Calculated properties

| Crystal | Case | Theory | Remark | Result |
|---|---|---|---|---|
| surface reaction SiHOC(CH3)(CHC(CH3)(O))_ads → acac_ads + SiH_ads on Rh(211) | acac: acetylacetonate | rev-vdW-DF2 | this method missed its lab check; a bond is so stretched that an adsorbate may be little more than its pieces | activation barrier relative to the adsorbed reactant 0.32 eV |
| the reaction MoOF3* → MoF3* + O* on Mo(321) | - | RPBE//rev-vdW-DF2 | - | activation barrier relative to the adsorbed reactant 0.42 eV |
| CH2NH* dissociation into CH2* and NH* on Ru(10-11) | - | optB88-vdW//rev-vdW-DF2 | the same calculation in rev-vdW-DF2 missed its lab check | activation barrier relative to the adsorbed reactant 1.17 eV; E_TS − E(gas-phase reactant) -1.14 eV |
| elementary step *Ir(CH3C(O)CC(CH3)O)(acac) → *Ir(acac) + *CH3C(O)CC(CH3)O over Ir(211) | acac: acetylacetonate | rev-vdW-DF2 | this method missed its lab check | activation barrier relative to the adsorbed reactant 0.82 eV |